Task: estimate the DFT-r2SCAN result for a neutral He interstitial defect in Th3P4-type La3Te4 (28 atoms/cell).
Answer: maximum host-atom displacement Δr_max 0.091 angstrom

Q: What does DFT-r2SCAN give for a neutral native Al interstitial in La2AgAl7 [P-4m2] (30 atoms/cell)?
A: The maximum host-atom displacement Δr_max is 1.819 angstrom.

Q: What does DFT-PBEsol give for a neutral Mn vacancy in MnFeAl2 [Cmcm] (32 atoms/cell)?
A: The maximum host-atom displacement Δr_max is 0.132 angstrom.

Task: estimate the DFT-r2SCAN result for a neutral O interstitial defect in Hf6CN5 [P2/m] (24 atoms/cell).
Answer: maximum host-atom displacement Δr_max 0.291 angstrom

Task: estimate the DFT-r2SCAN result for a neutral native Cu interstitial in Y2Cu3InGa4 [P-4m2] (30 atoms/cell).
Answer: maximum host-atom displacement Δr_max 0.723 angstrom

Q: What does DFT-HSE06 give for a neutral native O interstitial in Sr3GeO5 [P-43m] (36 atoms/cell)?
A: The maximum host-atom displacement Δr_max is 0.138 angstrom.

Task: estimate the DFT-r2SCAN result for a neutral native La interstitial in La3W2N6 [I4/mmm] (33 atoms/cell).
Answer: maximum host-atom displacement Δr_max 0.642 angstrom

Q: What does DFT-r2SCAN give for a neutral H interstitial defect in LaPt4Ge12 [Im-3] (34 atoms/cell)?
A: The maximum host-atom displacement Δr_max is 0.298 angstrom.

Task: estimate the DFT-r2SCAN result for a neutral O interstitial defect in Sc6MnAs2 [P-62m] (27 atoms/cell).
Answer: maximum host-atom displacement Δr_max 0.140 angstrom

Task: estimate the DFT-HSE06 result for a neutral native Tl interstitial in Rb2KTlI4 [P2/m] (32 atoms/cell).
Answer: maximum host-atom displacement Δr_max 1.576 angstrom

Task: estimate the DFT-r2SCAN result for a neutral native vanadium interstitial in Ta4V2C3 [P3m1] (36 atoms/cell).
Answer: maximum host-atom displacement Δr_max 1.135 angstrom

Task: estimate the DFT-r2SCAN result for a neutral Zn vacancy (site 3 of 3) in Sr4PdZn3 [Pmm2] (32 atoms/cell).
Answer: maximum host-atom displacement Δr_max 0.167 angstrom

Q: What does DFT-PBEsol give for a neutral native Rb interstitial in RbTe [Pbam] (32 atoms/cell) (remark: doubtful: the cell, or its vacuum, may be too small for this result)?
A: The maximum host-atom displacement Δr_max is 2.590 angstrom.

Task: estimate the DFT-r2SCAN result for a neutral H interstitial in TaMo15 [Pm-3m] (32-atom cell).
Answer: maximum host-atom displacement Δr_max 0.077 angstrom

Task: estimate the DFT-r2SCAN result for a neutral O vacancy (4-fold site) in SrPdPt2O6 [Cmmm] (30-atom cell).
Answer: maximum host-atom displacement Δr_max 0.145 angstrom

Task: estimate the DFT-HSE06 result for a neutral O interstitial defect in ordered Mg0.4Zn0.6S [I-4m2] (50 atoms/cell).
Answer: maximum host-atom displacement Δr_max 0.576 angstrom